Computed values

[r²SCAN+U] RbCoSbF₆ (P3, no. 143): modulus of the Co atomic spin moment with SO coupling = 2.61 μ_B, net spin moment with SOC = 3.00 μB per formula unit
[r²SCAN] RaV12S16 (Cm): modulus of the V atomic spin moment with SO coupling = 1.81 μ_B
[r²SCAN] RaGdF₅ (C2/c, no. 15): modulus of the Gd atomic spin moment with SO coupling = 6.84 μ_B, net spin moment with SOC = 6.97 μB per formula unit
[r²SCAN+U+rVV10] FeI₂Br (Imm2, no. 44): modulus of the Fe atomic spin moment with SO coupling = 3.76 μ_B, modulus of the I atomic spin moment with SO coupling = 0.21 μ_B, modulus of the Br atomic spin moment with SO coupling = 0.16 μ_B
[r²SCAN+rVV10] K₂UTe₃ (C2/m, no. 12): modulus of the U atomic spin moment with SO coupling = 2.10 μ_B
[r²SCAN+rVV10] AcUS₄ (C2/c, no. 15): modulus of the U atomic spin moment with SO coupling = 1.07 μ_B
[r²SCAN] Ta₅Mn₄Fe (P4/mmm, no. 123): modulus of the Fe atomic spin moment with SO coupling = 1.41 μ_B, net spin moment with SOC = 0.76 μB per formula unit
[r²SCAN+U] BiCrO4 (Cmcm): modulus of the Cr atomic spin moment with SO coupling = 0.76 μ_B
[r²SCAN+rVV10] Rb2AcPaTe4 (P2/m): modulus of the Pa atomic spin moment with SO coupling = 1.46 μ_B
[r²SCAN+rVV10] Ni2VTe2Se (P21/m): modulus of the V atomic spin moment with SO coupling = 1.22 μ_B
[r²SCAN] CsCmO3 (Pm-3m): magnitude of the Cm spin magnetic moment with spin-orbit coupling = 5.10 μ_B, modulus of the O atomic spin moment with SO coupling = 0.26 μ_B, net spin moment with SOC = 4.84 μB per formula unit
[r²SCAN] Rb₂PuSi₃O₉ (P6₃/m, no. 176): modulus of the Pu atomic spin moment with SO coupling = 3.40 μ_B, net spin moment with SOC = 3.84 μB per formula unit
[r²SCAN+rVV10] NpBr₃Cl (Pmma, no. 51): modulus of the Np atomic spin moment with SO coupling = 2.73 μ_B
[r²SCAN+U] CeWO₄Br (Pc, no. 7): modulus of the Ce atomic spin moment with SO coupling = 0.94 μ_B, net spin moment with SOC = 0.99 μB per formula unit
[r²SCAN] K2Np3TiO12 (R-3m): modulus of the Np atomic spin moment with SO coupling = 0.91 μ_B
[r²SCAN] Ce₂HfVN₅ (Cmc2₁, no. 36): modulus of the V atomic spin moment with SO coupling = 0.52 μ_B, net spin moment with SOC = 1.72 μB per formula unit